Simulation summary

fcc cobalt, substitutional Li (LiCo) / RPBE / m_loc (solute): 0.0 μ_B / change in total magnetic moment due to the defect: -2.0 μ_B
Ni [Fm-3m], Y on Ni's site / DFT (PBEsol) / m_loc (solute): -0.1 μ_B / change in total magnetic moment due to the defect: -3.6 μ_B
aluminum, substitutional vanadium / RPBE / m_loc (solute): 0.9 μ_B / change in total magnetic moment due to the defect: 1.0 μ_B